Simulation summary

crystal, space group, method, colour CIELAB (L*), colour CIELAB (a*), colour CIELAB (b*), colour CIELAB (C*)
Ni2TaTe2S, "P21/m, monoclinic", r2SCAN+rVV10, 70, 3, -1, 3
TiZr2ScN4, "P2/m, monoclinic", DFT-r2SCAN, 86, -3, 62, 62
Pd6B, "Fddd, orthorhombic", DFT-r2SCAN, 82, 1, 3, 3
Ti4AgS8, "C2/m, monoclinic", DFT-r2SCAN, 67, -7, 13, 15
La2Ru2B2C, C2/m, DFT-r2SCAN, 71, 0.00, -2, 2
Mn5Rh3, Cmmm, DFT-r2SCAN, 82, 0.00, 0.00, 0.00
SnPd8, "I4/mmm, tetragonal", DFT-r2SCAN, 84, 0.00, 4, 4
Y5IrTe4, I4/mmm, r2SCAN+rVV10, 59, -4, -8, 9
GaIr2Y3, "P4/mmm, tetragonal", DFT-r2SCAN, 75, 6, 7, 9
ZnAg2CuY4, "R-3m, rhombohedral", DFT-r2SCAN, 72, 0.00, 10, 10
ZnCu5Sc6, "Cmmm, orthorhombic", DFT-r2SCAN, 67, 6, 5, 8
Nb2NiIr5, Amm2, DFT-r2SCAN, 80, 0.00, -3, 3
EuNi2B2C, I4/mmm, DFT-r2SCAN, 76, 1, -3, 3
Sc2Pd3Cu, P-3m1, DFT-r2SCAN, 71, -1, 3, 3
NiMg11La, "C2/m, monoclinic", DFT-r2SCAN, 88, 1, 3, 3
AgHf3, "Pm-3n, cubic", DFT-r2SCAN, 86, -4, 9, 10